{"compound": "ScGa2N3", "space_group": "P3m1", "method": "DFT (PBE)", "remark": "without LO-TO splitting", "highest Γ-point phonon frequency [1/cm]": 667}
{"compound": "AlInGa4As6", "space_group": "Cm", "system": "+3.6% biaxial strain in the (001) plane", "method": "MACE-MPA-0 (machine-learned potential)", "remark": "without LO-TO splitting", "highest Γ-point phonon frequency [1/cm]": 314}
{"compound": "AuAgNi2In2", "space_group": "P-6m2", "method": "PET-OMat-S (machine-learned potential)", "remark": "without LO-TO splitting", "highest Γ-point phonon frequency [1/cm]": 193}
{"compound": "Ga7PSb6", "space_group": "R3m", "method": "PET-OMat-S (machine-learned potential)", "remark": "without LO-TO splitting", "highest Γ-point phonon frequency [1/cm]": 325}